DFT results

Zr$_2$CN$_4$ [P$\bar{3}$m1, no. 164]; PBE0; calculated electronic band gap: 3.76 eV
Ti$_2$MoAl$_5$ [Pmm2, no. 25]; HSE06; volume per atom: 15.5 Å³ per atom
Ga5Al2P3Sb4 [R3m], -3% biaxial strain in the (0001) plane; MS0; calculated electronic band gap: 0.00 eV
HfNbSi$_2$C$_4$ [P3m1, no. 156], -2.25% biaxial strain in the (0001) plane, other dimensions held; r²SCAN; mean nearest-neighbour distance: 1.949 Å; min. C–1NN distance: 1.862 Å; maximum distance from C to its first-shell neighbors: 2.066 Å
ordered BaZn$_{0.75}$Cd$_{0.25}$Sn [Imm2, no. 44]; r²SCAN; density: 5.683 g/cm3; mean nearest-neighbour distance: 3.040 Å; lattice parameter a: 4.751 Å; b: 19.88 Å; lattice constant c: 8.246 Å; mean Zn–neighbor distance (3 nearest neighbors): 2.726 Å
Li$_3$UO$_4$ [I4/mmm, no. 139], +3% uniaxial strain along [100]; OFR2; net spin moment: 0.12 Bohr magnetons per atom
CuAlSTe [Cc], +1% biaxial strain in the (001) plane; r²SCAN (remark: without LO-TO splitting); highest Γ-point phonon frequency: 409 cm⁻¹
CaIrSn$_3$ [I4mm, no. 107]; PBEsol; volume per atom: 24.7 Å³ per atom
Zr$_4$ZnInN$_2$ [P$\bar{6}$m2, no. 187]; PBEsol; compression modulus: 141 GPa
CaLa$_2$ZrO$_6$ [R3, no. 146]; PBEsol; hole effective mass (harmonic mean over directions): 2.244 m_0; modulus of rigidity (Hill average): 55.33 GPa; E$_{Hill}$: 142.6 GPa; elastic constant C$_{11}$: 236.1 GPa; elastic constant C$_{12}$: 118.3 GPa
AlIn3Se8 [Cm]; rVV10; E$_{form}$: -0.39 eV atom⁻¹
B20 PdAl, +2.25% shear strain between [110] and [001]; AM05; calculated electronic band gap: 0.00 eV
Sr$_4$SnTe$_5$ [I4/mmm, no. 139], -1.5% uniaxial strain along [001]; PBEsol; lowest optical-branch frequency at the BZ center (negative for an imaginary mode): -48.38 cm⁻¹
SrAl$_2$S$_4$ [I422, no. 97]; r²SCAN; conduction-band effective mass: 0.59 m_0
AlB3N3P [R3m]; r²SCAN-L; volume per atom: 8.6 Å³ per atom
ordered Ba$_{0.75}$Ca$_{0.25}$ [Fm$\bar{3}$m, no. 225]; PET-OMat-S (machine-learned potential); volume per atom: 57.6 Å³ per atom